Calculated properties

With DFT-r2SCAN, we obtain for Ra2EuB6O12 [R-3] an electric field gradient (EFG) V<sub>zz</sub> at boron nuclei of 2.53 ×10²¹ V/m², an asymmetry parameter η of the B EFG tensor of 0.65, a magnitude of the B quadrupole coupling constant of 2.48 MHz and a highest pure quadrupole resonance frequency of boron of 1.32 MHz.
With DFT-r2SCAN, we obtain for KTlGeF6 [P312] an electric field gradient (EFG) V<sub>zz</sub> at potassium nuclei of 3.03 ×10²¹ V/m², an asymmetry parameter η of the K EFG tensor of 0.00, a magnitude of the K quadrupole coupling constant of 4.42 MHz, a highest pure quadrupole resonance frequency of potassium of 2.21 MHz, an electric field gradient (EFG) V<sub>zz</sub> at thallium nuclei of 1.11 ×10²¹ V/m² and an asymmetry parameter η of the Tl EFG tensor of 0.00.
Calculations on C<sub>20</sub>H<sub>20</sub>N<sub>4</sub>O<sub>6</sub>S<sub>2</sub> [P-1] with r²SCAN+rVV10 yield an electric field gradient (EFG) V<sub>zz</sub> at sulfur nuclei of 0.77 ×10²¹ V/m², an asymmetry parameter η of the S EFG tensor of 0.85, a magnitude of the S quadrupole coupling constant of 1.29 MHz and a highest pure quadrupole resonance frequency of sulfur of 0.720 MHz.
With DFT-r2SCAN, we obtain for Ni<sub>2</sub>AlP [P2<sub>1</sub>/c] an electric field gradient (EFG) V<sub>zz</sub> at aluminum nuclei of 2.20 ×10²¹ V/m², an asymmetry parameter η of the Al EFG tensor of 0.30, a magnitude of the Al quadrupole coupling constant of 7.81 MHz, a highest pure quadrupole resonance frequency of aluminum of 2.30 MHz, an electric field gradient (EFG) V<sub>zz</sub> at phosphorus nuclei of -2.68 ×10²¹ V/m² and an asymmetry parameter η of the P EFG tensor of 0.49.
Calculations on Hf5Bi [Cmmm] with DFT-r2SCAN yield an electric field gradient (EFG) V<sub>zz</sub> at bismuth nuclei of 9.55 ×10²¹ V/m², an asymmetry parameter η of the Bi EFG tensor of 0.15, a magnitude of the Bi quadrupole coupling constant of 97.4 MHz and a highest pure quadrupole resonance frequency of bismuth of 16.2 MHz.
With DFT-r2SCAN, we obtain for Ag<sub>8</sub>Zn<sub>2</sub>Al [C2/m] an electric field gradient (EFG) V<sub>zz</sub> at zinc nuclei of -1.04 ×10²¹ V/m², an asymmetry parameter η of the Zn EFG tensor of 0.44, a magnitude of the Zn quadrupole coupling constant of 3.06 MHz, a highest pure quadrupole resonance frequency of zinc of 0.886 MHz, an electric field gradient (EFG) V<sub>zz</sub> at aluminum nuclei of -0.59 ×10²¹ V/m² and an asymmetry parameter η of the Al EFG tensor of 0.51.
With DFT-r2SCAN, we obtain for FrZnGaF<sub>6</sub> [Imma] an electric field gradient (EFG) V<sub>zz</sub> at francium nuclei of -1.60 ×10²¹ V/m², an asymmetry parameter η of the Fr EFG tensor of 0.26, an electric field gradient (EFG) V<sub>zz</sub> at zinc nuclei of -3.92 ×10²¹ V/m², an asymmetry parameter η of the Zn EFG tensor of 0.09, a magnitude of the Zn quadrupole coupling constant of 11.6 MHz and a highest pure quadrupole resonance frequency of zinc of 3.46 MHz.
With DFT-r2SCAN, we obtain for EuTiN2 [Pmmn] an electric field gradient (EFG) V<sub>zz</sub> at europium nuclei of -4.42 ×10²¹ V/m², an asymmetry parameter η of the Eu EFG tensor of 0.73, a magnitude of the Eu quadrupole coupling constant of 96.5 MHz, a highest pure quadrupole resonance frequency of europium of 26.7 MHz, an electric field gradient (EFG) V<sub>zz</sub> at titanium nuclei of -1.98 ×10²¹ V/m² and an asymmetry parameter η of the Ti EFG tensor of 0.63.
With DFT-r2SCAN, we obtain for Sc<sub>2</sub>Rh<sub>3</sub>O<sub>8</sub> [C2/m] an electric field gradient (EFG) V<sub>zz</sub> at scandium nuclei of -3.69 ×10²¹ V/m², an asymmetry parameter η of the Sc EFG tensor of 0.31, a magnitude of the Sc quadrupole coupling constant of 19.6 MHz and a highest pure quadrupole resonance frequency of scandium of 4.16 MHz.
With r²SCAN+rVV10, we obtain for C34H20N2O8 [P-1] an electric field gradient (EFG) V<sub>zz</sub> at nitrogen nuclei of -7.25 ×10²¹ V/m², an asymmetry parameter η of the N EFG tensor of 0.24, a magnitude of the N quadrupole coupling constant of 3.58 MHz and a highest pure quadrupole resonance frequency of nitrogen of 2.90 MHz.
Calculations on ScNi<sub>2</sub>RhB [P4/mmm] with DFT-r2SCAN yield an electric field gradient (EFG) V<sub>zz</sub> at scandium nuclei of 1.89 ×10²¹ V/m², an asymmetry parameter η of the Sc EFG tensor of 0.00, a magnitude of the Sc quadrupole coupling constant of 10.1 MHz, a highest pure quadrupole resonance frequency of scandium of 2.16 MHz, an electric field gradient (EFG) V<sub>zz</sub> at nickel nuclei of 0.80 ×10²¹ V/m² and an asymmetry parameter η of the Ni EFG tensor of 0.82.
Calculations on Cd<sub>2</sub>As<sub>2</sub>PI [C2/c] with r²SCAN+rVV10 yield an electric field gradient (EFG) V<sub>zz</sub> at phosphorus nuclei of -7.26 ×10²¹ V/m², an asymmetry parameter η of the P EFG tensor of 0.84, an electric field gradient (EFG) V<sub>zz</sub> at iodine nuclei of -19.2 ×10²¹ V/m², an asymmetry parameter η of the I EFG tensor of 0.06, a magnitude of the I quadrupole coupling constant of 319 MHz and a highest pure quadrupole resonance frequency of iodine of 95.6 MHz.
With DFT-r2SCAN, we obtain for Er(SeO<sub>3</sub>)Cl [Pnma] an electric field gradient (EFG) V<sub>zz</sub> at selenium nuclei of -36.0 ×10²¹ V/m², an asymmetry parameter η of the Se EFG tensor of 0.17, an electric field gradient (EFG) V<sub>zz</sub> at chlorine nuclei of 5.62 ×10²¹ V/m², an asymmetry parameter η of the Cl EFG tensor of 0.31, a magnitude of the Cl quadrupole coupling constant of 11.1 MHz and a highest pure quadrupole resonance frequency of chlorine of 5.64 MHz.
Calculations on YFeNi4 [P-6m2] with DFT-r2SCAN yield an electric field gradient (EFG) V<sub>zz</sub> at yttrium nuclei of 5.68 ×10²¹ V/m², an asymmetry parameter η of the Y EFG tensor of 0.00, an electric field gradient (EFG) V<sub>zz</sub> at iron nuclei of -8.65 ×10²¹ V/m² and an asymmetry parameter η of the Fe EFG tensor of 0.00.
Calculations on PbLa<sub>3</sub>VO<sub>8</sub> [Cmcm] with DFT-r2SCAN yield an electric field gradient (EFG) V<sub>zz</sub> at lead nuclei of -47.7 ×10²¹ V/m², an asymmetry parameter η of the Pb EFG tensor of 0.99, an electric field gradient (EFG) V<sub>zz</sub> at vanadium nuclei of 2.35 ×10²¹ V/m², an asymmetry parameter η of the V EFG tensor of 0.33, a magnitude of the V quadrupole coupling constant of 2.95 MHz and a highest pure quadrupole resonance frequency of vanadium of 0.625 MHz.
With DFT-r2SCAN, we obtain for Li2Cu3SbO8 [R-3] an electric field gradient (EFG) V<sub>zz</sub> at lithium nuclei of 0.106 ×10²¹ V/m², an asymmetry parameter η of the Li EFG tensor of 0.00, a magnitude of the Li quadrupole coupling constant of 0.102 MHz, a highest pure quadrupole resonance frequency of lithium of 0.051 MHz, an electric field gradient (EFG) V<sub>zz</sub> at copper nuclei of -16.8 ×10²¹ V/m² and an asymmetry parameter η of the Cu EFG tensor of 0.03.
With r²SCAN+rVV10, we obtain for K2CdSb(SH)S3 [P-1] an electric field gradient (EFG) V<sub>zz</sub> at hydrogen nuclei of 2.19 ×10²¹ V/m², an asymmetry parameter η of the H EFG tensor of 0.04, a magnitude of the H quadrupole coupling constant of 0.151 MHz and a highest pure quadrupole resonance frequency of hydrogen of 0.115 MHz.
Calculations on TlHgIrCl<sub>6</sub> [P312] with r²SCAN+rVV10 yield an electric field gradient (EFG) V<sub>zz</sub> at thallium nuclei of -5.46 ×10²¹ V/m², an asymmetry parameter η of the Tl EFG tensor of 0.00, an electric field gradient (EFG) V<sub>zz</sub> at chlorine nuclei of 16.9 ×10²¹ V/m², an asymmetry parameter η of the Cl EFG tensor of 0.90, a magnitude of the Cl quadrupole coupling constant of 33.5 MHz and a highest pure quadrupole resonance frequency of chlorine of 18.9 MHz.
With DFT-r2SCAN, we obtain for Na<sub>3</sub>Ho<sub>3</sub>HfS<sub>8</sub> [R-3m] an electric field gradient (EFG) V<sub>zz</sub> at sodium nuclei of -0.23 ×10²¹ V/m², an asymmetry parameter η of the Na EFG tensor of 0.11, a magnitude of the Na quadrupole coupling constant of 0.591 MHz, a highest pure quadrupole resonance frequency of sodium of 0.296 MHz, an electric field gradient (EFG) V<sub>zz</sub> at hafnium nuclei of 1.64 ×10²¹ V/m² and an asymmetry parameter η of the Hf EFG tensor of 0.00.
Calculations on SrMoO3 [Ibam] with r²SCAN+U yield an electric field gradient (EFG) V<sub>zz</sub> at strontium nuclei of -5.97 ×10²¹ V/m², an asymmetry parameter η of the Sr EFG tensor of 0.18, a magnitude of the Sr quadrupole coupling constant of 44.0 MHz, a highest pure quadrupole resonance frequency of strontium of 7.32 MHz, an electric field gradient (EFG) V<sub>zz</sub> at molybdenum nuclei of -8.02 ×10²¹ V/m² and an asymmetry parameter η of the Mo EFG tensor of 0.40.
With DFT-r2SCAN, we obtain for Y<sub>3</sub>S<sub>2</sub> [R-3m] an electric field gradient (EFG) V<sub>zz</sub> at sulfur nuclei of 0.19 ×10²¹ V/m², an asymmetry parameter η of the S EFG tensor of 0.00, a magnitude of the S quadrupole coupling constant of 0.326 MHz and a highest pure quadrupole resonance frequency of sulfur of 0.163 MHz.
Calculations on magnesium orthogermanate [Pnma] with DFT-r2SCAN yield an electric field gradient (EFG) V<sub>zz</sub> at germanium nuclei of -5.06 ×10²¹ V/m², an asymmetry parameter η of the Ge EFG tensor of 0.82, a magnitude of the Ge quadrupole coupling constant of 24.0 MHz and a highest pure quadrupole resonance frequency of germanium of 3.77 MHz.
Calculations on CaPbSn<sub>2</sub>S<sub>4</sub> [P2/m] with r²SCAN+rVV10 yield an electric field gradient (EFG) V<sub>zz</sub> at calcium nuclei of 0.28 ×10²¹ V/m², an asymmetry parameter η of the Ca EFG tensor of 0.23, a magnitude of the Ca quadrupole coupling constant of 0.275 MHz, a highest pure quadrupole resonance frequency of calcium of 0.059 MHz, an electric field gradient (EFG) V<sub>zz</sub> at lead nuclei of -0.76 ×10²¹ V/m² and an asymmetry parameter η of the Pb EFG tensor of 0.85.
With r²SCAN+rVV10, we obtain for BaPaZnP3 [P21/m] an electric field gradient (EFG) V<sub>zz</sub> at zinc nuclei of 1.09 ×10²¹ V/m², an asymmetry parameter η of the Zn EFG tensor of 0.43, a magnitude of the Zn quadrupole coupling constant of 3.21 MHz and a highest pure quadrupole resonance frequency of zinc of 0.932 MHz.